We ran DFT (r2SCAN) on a V_As carrying 2 extra H atoms near the Al₂O₃ interface with cation-terminated In₀.₅Ga₀.₅As(001) (2.0 Å into the In₀.₅Ga₀.₅As from interface 1, its upper cation-terminated (001) face against Al₂O₃) (remark: one site in one model; shallow levels aren't counted; includes a wider rearrangement of the stack) and found that its q (E_VBM ≤ EF ≤ E_CBM, In₀.₅Ga₀.₅As) is 1 e.